Q: What does HSE06 on r2SCAN geometries give for a Zn atom (neighbours O at 1.93, 1.95 and 2.06 Å; H at 1.61 Å; nearest metal Zn at 2.58 Å; 1.61 Å from the defect) at an O vacancy holding two H (charge 0; as two H on metals; the missing O was bonded to 2 Ga and 1 Zn; nearest metals Ga at 1.7 Å, Ga at 2.9 Å, Ga at 3.1 Å, Zn at 3.6 Å and Ga at 3.7 Å) in non-crystalline Ga-Zn oxide of metal composition Ga:Zn = 1:1 (remark: such values missed their lab check; a learned potential made the glass; includes a lasting rearrangement of the glass)?
A: The ⁶⁷Zn quadrupole coupling C_Q (eQV_zz/h) is 21.8 MHz and the quadrupolar asymmetry parameter η$_{Q}$ is 0.43.